Computed values

Crystal  Symmetry  System  Method  Remark  Result
HfO2  P42/nmc  interstitial Ti  r2SCAN with HSE06 band edges  a lower state may be missing; less sure for a partly filled d or f shell; the host's gap may be too narrow  (+2/+1) thermodynamic transition level above the valence band edge 4.33 eV; (+2/+1) thermodynamic transition level below the conduction band edge 2.04 eV; (+1/0) thermodynamic transition level above the valence band edge 4.57 eV; (+1/0) thermodynamic transition level below the conduction band edge 1.79 eV
4H-silicon carbide  -  H_i-C_i associate, in its lowest form at each charge  DFT-HSE06  not checked against measurements  (0/−1) thermodynamic transition level above the valence band edge 2.60 eV; ∂(ε(0/-1) − E_VBM)/∂P -5 meV/GPa; pressure coefficient of the energy separation from the (0/-1) level up to the CBM 7 meV/GPa